Formula & Space group & Case & experimental value & Method & Remark & Result \\
\hline
Ni$_3$W$_4$ (010) surface & Cm & slab thickness = 5.3 Å & - & DFT-r2SCAN & - & mean nearest-neighbor separation 2.449 angstrom; film thickness t from the outermost nuclear positions 3.969 angstrom; minimum interatomic distance 2.345 angstrom \\
CaBa$_3$Sr$_2$N$_2$Sb$_2$ & Fmmm & - & - & DFT-r2SCAN & - & atomic volume 30 Å^3/atom \\
Fe3ZnC & Pm-3m & Au substituting for Zn, 1 in 8 & - & DFT-r2SCAN & - & ΔE$_{sub}$ 0.0 eV \\
NbWS3Te & Pmm2 & - & - & r2SCAN+SOC & - & density of states within about 0.4 eV of the Fermi energy 0.389 states/eV per atom \\
Al$_3$B$_4$N$_6$As & R3m & Ge-on-B substitution (Ge$_{B}$) (site 1 of 4), 6.25% Ge substitution & - & DFT-r2SCAN & - & a-axis lattice constant 2.958 angstrom; unit cell dimension c 50.85 angstrom; mean nearest-neighbor distance d$_{NN}$ of the dopant site 1.888 angstrom; relative change in volume per atom 2.365 % \\
MoNbSe$_4$ & C2/m & freestanding sheet, 2-layer-thick film & - & mBEEF & - & WF 5.9 eV \\
TaRh3 & P63/mmc & (0001) surface, 11.0 Å film & - & DFT-PBEsol & - & density of states within about 0.2 eV of the Fermi energy 1.135 states/eV per atom \\
In$_2$ZnRh$_2$ & P4/mbm & - & - & DFT-PBEsol & - & wavenumber of the lowest-lying optical phonon at the Brillouin zone centre (negative if imaginary) 65.18 cm^-1 \\
Co$_2$RuMo$_3$Si$_3$ & P3m1 & - & - & DFT-r2SCAN & - & E$_f$ -0.1 eV atom⁻¹ \\
AuAlClBr3 & - & Se substituting for Br (site 2 of 3) in a sheet, 1 in 18 & - & DFT-PBEsol & doubtful & EA 5.9 eV \\
PtCu3 & Pm-3m & Mo substituting for Pt, 1 in 8 & - & DFT-HSE06 & - & density of states within about 0.4 eV of the Fermi energy 0.335 states/eV per atom \\
CdLaCsTe$_3$ & Cmcm & S-on-Te substitution (S$_{Te}$) (4-fold site), sublattice concentration 1/18 & - & DFT-r2SCAN & - & a-axis lattice constant 4.683 angstrom; unit-cell parameter b 16.97 angstrom; unit cell dimension c 12.18 angstrom; average distance from the impurity site to the 4 nearest atoms 2.829 angstrom; relative change in volume per atom -1.830 % \\
LaTaO$_4$ (lanthanum tantalate) & I4$_1$/a & (001) facet, slab thickness = 11.5 Å & - & DFT-PBEsol & - & ionization potential 6.9 eV \\
InCrS3 & Cmc21 & sheet, 1 layer & - & MS1 & - & EA 4.6 eV \\
GaFeMo & P$\bar{6}$2m & - & - & DFT-PBEsol & - & density of states within about 0.4 eV of the Fermi energy 0.565 states/eV per atom \\
InZnLaCa (110) surface & F$\bar{4}$3m & slab thickness = 8.0 Å & - & DFT-HSE06 & - & calculated E$_{gap}$ 0.0 eV \\
CrAgRb$_2$Cl$_6$ & Fm$\bar{3}$m & - & - & DD-r2SCANH & - & calculated maximum gap around the Fermi energy 3.863 eV; calculated energy separation between the highest filled and lowest empty states 3.863 eV; largest local magnetic moment (spin contribution) 3.029 μ_B \\
MnCrVTi (110) surface & P4mm & slab thickness = 10.2 Å & - & DFT-HSE06 & - & WF 4.7 eV \\
VPO$_5$ (vanadyl phosphate) & - & neutral vanadium vacancy (Vac$_{V}$) in a sheet, 28-atom cell, μ$_i$ = μ$_i$(pure element) & - & r2SCAN+D3(BJ) & - & energy of formation 13.2 eV \\
CsNaCd2Sb2 & P-3m1 & (11-20) surface, 9.7 Å film & - & DFT-PBEsol & - & specific surface energy 0.3 J m-2 \\
Ca$_6$Ba (10$\bar{1}$0) surface & R$\bar{3}$ & slab thickness = 14.2 Å & - & PET-MAD-S 1.6 (machine-learned potential) & - & specific surface energy 0.5 J m-2 \\
Li2ReBr6 & P-31m & sheet, 2 layers & - & DFT-HSE06 & not the ground state & EA 4.7 eV \\
Y$_2$Zr$_2$O$_7$ (yttrium zirconate) & C2/m & - & - & DFT-PBEsol & - & atomic volume 16 Å^3/atom \\
In3GaSe2S2 & Cm & neutral In vacancy (next to 1 Ga, 1 S and 2 Se), 24-atom cell & - & HISS & - & calculated maximum gap around the Fermi energy 1.599 eV; calculated energy separation between the highest filled and lowest empty states 0.310 eV; total magnetization of the cell 1 μ_B; largest local magnetic moment (spin contribution) 0.447 μ_B \\
RbMgSbBr6 & P312 & Te substituting for Br, 16.7% Te & - & DFT-PBEsol & doubtful: the k-mesh, or the interpolation on it, may be too coarse & calculated maximum gap around the Fermi energy 0.604 eV \\
Ti3ZnN & P63/mmc & (10-10) surface, 14.7 Å film & - & DFT-PBEsol & - & specific surface energy 2.2 J m-2 \\
FeLa$_2$MgO$_6$ & R$\bar{3}$ & - & - & DFT-PBEsol & - & a-axis lattice constant 5.464 angstrom; unit cell dimension c 13.09 angstrom \\
Ag2AlF5 & - & (010) film, about 14 Å thick (on the ordered crystal's own axes), with Cl for the outermost F & - & HSEsol & - & calculated direct band gap 2.604 eV \\
Ru$_5$TaSi$_4$ (101) surface & P4/mmm & slab thickness = 5.7 Å & - & DFT-PBEsol & - & density of states within about 0.2 eV of the Fermi energy 0.852 states/eV per atom \\
AgNO$_3$ (silver nitrate) & R$\bar{3}$c & - & a = 5.203, c = 17.045 Å (calcite type (NaNO3 structure), hexagonal cell, 437 K) & DFT-r2SCAN & - & a-axis lattice constant 5.156 angstrom; unit cell dimension c 17.05 angstrom \\
Ga$_{12}$FeMn & Amm2 & neutral Ga vacancy (V$_{Ga}$) (next to 1 Fe, 9 Ga and 1 Mn), 28-atom host supercell & - & optB86b-vdW & doubtful: a label or description may not fit the structure that was computed & density of states within about 0.4 eV of the Fermi energy 0.395 states/eV per atom \\
La$_8$Sb$_3$As$_2$S$_3$ & C2/m & - & - & DFT-PBEsol & - & density of states within about 0.4 eV of the Fermi energy 0.382 states/eV per atom; Hill-averaged shear modulus G$_H$ 38.55 GPa; Young's modulus (Voigt–Reuss–Hill average) 97.54 GPa; mixing enthalpy with respect to R$\bar{3}$m La$_8$As$_5$S$_3$ and R$\bar{3}$m La$_8$Sb$_5$S$_3$ 32.53 meV/atom; Poisson's ratio (Hill) 0.265; longitudinal sound velocity v$_l$ (polycrystalline) 4.426 km/s \\